Simulation summary

rev-vdW-DF2 predicts that an ordered monolayer of the alcohol C12H26O (R-OH → RO* + H*, R = dodecyl, H* on a surface anion) on TiO2(101) (anatase, clean surface) (remark: not checked against measurements; a small difference, which magnifies errors; at one density or more, protons moved, so the layer isn't quite the equation's product) has a differential reaction energy per molecule from 2.58 to 3.45 molecules/nm² (negative = favorable) of -1.9 eV and a differential reaction energy per molecule from 3.45 to 5.17 molecules/nm² (negative = favorable) of -1.9 eV.

optB88-vdW on rev-vdW-DF2 geometries predicts that an ordered monolayer of the amine C10H6F17N (R-NH2 → RNH2*, R = 1H,1H,2H,2H-perfluorodecyl) on pristine Cu2O(111) (remark: not checked against measurements; a non-stoichiometric surface may be more stable; a small difference, which magnifies errors; at one density or more, includes a rearrangement of the surface) has a differential reaction energy per molecule from 2.15 to 3.23 molecules/nm² (negative = favorable) of -3.0 eV.